Simulation summary

Calculations on Mg2SiO4 (I4/mmm) with a calculation of effective masses (r2SCAN on HSE06's structure, without spin-orbit coupling) yield a smallest principal effective mass of holes of 0.81 m₀, a mh* along the heaviest direction of 1.81 m₀, a splitting between the top two valence bands at the VBM of 0.29 eV, a smallest r²SCAN direct gap between the first and second conduction bands near the band edge of 2.93 eV and a minimum splitting between the top two valence bands near the VBM of 0.22 eV.